DFT results

Compound  Symmetry  Method  Band gap at room temperature using r2SCAN phonons [eV]
ZnInAlS4  I-4  HSE06's gap, shifted by Allen-Heine-Cardona theory (r²SCAN) and a learned potential's expansion (of a structure that only it relaxed)  2.98